DFT results

Within vdW-DF2, the (010) facet of TaVO5 in P21/m, no. 11 (5.6-Å-thick slab) is found to have an ionisation energy of 7.1 eV.
Within vdW-DF, the (010) facet of CdAl2SnSb4 in Cm, no. 8 (4.5-Å-thick slab) is found to have an ionisation energy of 4.9 eV.
Within PBE, the (11-20) facet of GaInAsSb in R3m, no. 160 (8.8-Å-thick slab) is found to have an ionisation energy of 4.7 eV.
The (101) facet of ThCr2Si2-type BaRu2As2 in I4/mmm, no. 139 (3.9-Å-thick slab) was studied in r2SCAN, where its ionisation energy equals 4.3 eV.
The (110) facet of half-Heusler TiPtGe in F-43m, no. 216 (8.4-Å-thick slab) was studied in PBEsol, where its ionisation energy equals 4.3 eV.
Within rev-vdW-DF2, the (110) facet of rock-salt KH (11.9-Å-thick slab) is found to have an ionisation energy of 3.6 eV.
Within PBEsol, the (10-11) facet of CaMg2Sb2 in P-3m1, no. 164 (7.1-Å-thick slab) is found to have an ionisation energy of 4.9 eV.
Within PBE+D4, Se substituting for S in a sheet of SiS2 (1 out of 24) is found to have an ionisation energy of 5.5 eV.